Calculated properties

- NiP2O6 [C2/m]: PBEsol+U+SOC maximum spin magnetic moment on a single atom 1.787 Bohr magnetons, maximum magnitude of the site-projected orbital moment 0.192 Bohr magnetons
- CuCl₃ [C2/m], -2.4% uniaxial strain along [001]: PBEsol+D3(BJ) maximum spin magnetic moment on a single atom 0.001 Bohr magnetons
- MnTiF6 [Fm-3m], +2% uniaxial strain along [111], other dimensions held: LAK maximum spin magnetic moment on a single atom 4.622 Bohr magnetons
- Cs₂KMoBrF₅ [I4mm], +3% biaxial strain in the (001) plane: M08-HX maximum spin magnetic moment on a single atom 2.609 Bohr magnetons
- CoMnO₃ [R3], on the lattice of CoNbO3: r2SCAN maximum spin magnetic moment on a single atom 2.907 Bohr magnetons
- MgVO₃ [Cmcm], -0.8% biaxial strain in the (100) plane: mTASK maximum spin magnetic moment on a single atom 1.140 Bohr magnetons
- MnBeZn2O4 [I-42m], -2.4% uniaxial strain along [110]: MS1 maximum spin magnetic moment on a single atom 4.440 Bohr magnetons
- Cu₂CoSiSe₄ [I-42m]: HSE06 maximum spin magnetic moment on a single atom 2.459 Bohr magnetons
- Cu₂SiO₄ [I-42d], +0.8% biaxial strain in the (001) plane: LDA+U maximum spin magnetic moment on a single atom 0.696 Bohr magnetons
- Mn₂CoAl [F-43m], +1% uniaxial strain along [001]: r2SCAN maximum spin magnetic moment on a single atom 3.664 Bohr magnetons, strain energy Es 0.143 meV atom⁻¹, uniaxial tensile stress (negative in compression) 0.353 GPa
- CaRuO₄ [I4₁/a], -1% biaxial strain in the (001) plane: r²SCAN+rVV10 maximum spin magnetic moment on a single atom 0.905 Bohr magnetons, strain energy Es 1.555 meV atom⁻¹, mean in-plane stress σ∥ (positive = tensile) -1.999 GPa
- LiRuF₆ [P312]: DD-PBE0 maximum spin magnetic moment on a single atom 2.362 Bohr magnetons
- GdVO₄ [I4₁/amd]: PBEsol+SOC maximum spin magnetic moment on a single atom 6.742 Bohr magnetons, maximum magnitude of the site-projected orbital moment 0.013 Bohr magnetons
- NiZrF6 [Fm-3m], -0.75% biaxial strain in the (001) plane: AM05 maximum spin magnetic moment on a single atom 1.699 Bohr magnetons, strain energy Es 1.407 meV atom⁻¹, mean in-plane stress σ∥ (positive = tensile) -1.889 GPa
- Ba₂FeAg [R3m]: HSE06 maximum spin magnetic moment on a single atom 3.375 Bohr magnetons
- MnF3 [R-3c], on the lattice of CoF3: TM maximum spin magnetic moment on a single atom 3.730 Bohr magnetons [expt.: unstrained MnF3 (monoclinic, C2/c): ordered moment 4 μB (for Mn, neutron diffraction)]
- Eu₂FeH₆ [Fm-3m], +1% biaxial strain in the (001) plane: PBEsol maximum spin magnetic moment on a single atom 6.557 Bohr magnetons, strain energy Es 0.714 meV atom⁻¹, mean in-plane stress σ∥ (positive = tensile) 1.409 GPa
- Cu₂CoSiS₄ [Pc]: r²SCAN+rVV10 (remark: not the ground state) maximum spin magnetic moment on a single atom 2.303 Bohr magnetons
- BaNi₂Ge₂O₇ [I4/mmm]: r2SCAN (remark: not the ground state) maximum spin magnetic moment on a single atom 1.675 Bohr magnetons
- PrGaSe2 [Pm]: HSE12s maximum spin magnetic moment on a single atom 1.922 Bohr magnetons
- PbMn2I6 [C2/m]: TASK maximum spin magnetic moment on a single atom 4.605 Bohr magnetons
- Ba₂RuAlO₆ [Fm-3m], +3% shear strain between [110] and [001]: r²SCAN+D3(BJ)-ATM (remark: not the ground state) maximum spin magnetic moment on a single atom 1.683 Bohr magnetons, strain energy Es 4.642 meV atom⁻¹, shear component of the stress tensor 4.052 GPa
- Ti₂CoIn [F-43m]: HSE06 (remark: doubtful) maximum spin magnetic moment on a single atom 1.654 Bohr magnetons
- Fe₂As₂O₇ [C2/m]: HSE06 maximum spin magnetic moment on a single atom 3.683 Bohr magnetons